Computed values

1. a-SiO2 with OSi(CH3)3 and OH surface densities of 2.1 and 2.1 nm⁻², band of the rock of CH3 bonded to Si (mixed with the antisymmetric Si-C stretch of CH3 bonded to Si; motion of the slab's own bonds; the 3rd highest in wavenumber of 3 such; 10 modes per cell), 1.5 nm² per periodic cell: r2SCAN+rVV10 (remark: not checked against measurements; one small patch, and a learned potential made the glass; less sure, as it couples to atoms that were held) infrared intensity (per cell, field normal to the surface) 4.6 km/mol
2. H/Si(111) at 1 ML coverage (one H atop each surface Si), band of the antisymmetric Mo-O stretch of O bonded to Mo (one mode per cell) at the reacting site after the step Si-H* + MoO2Cl2 → Si-MoO2Cl* + HCl, 1.2 nm² per periodic cell: r2SCAN+rVV10 (remark: not checked against measurements; this method's intensities are noisy on Si and Ge, and weak ones by twofold or more; the product may have lower forms) infrared intensity (per cell, field normal to the surface) 0.0 km/mol
3. (0001) surface of β-Si3N4 bearing 6.0 NH2 and 6.0 NH per square nanometer, band of the antisymmetric N-C stretch of CH3 bonded to N (mixed with the rock of CH3 bonded to N; one mode per cell) at the reacting site after the step N-H* + HfCp(NMe2)3 → N-Hf(C5H5)(NMe2)2* + HNMe2, 1.5 nm² per periodic cell: r2SCAN+rVV10 (remark: not checked against measurements; the product may have lower forms) infrared intensity (per cell, field normal to the surface) 23 km/mol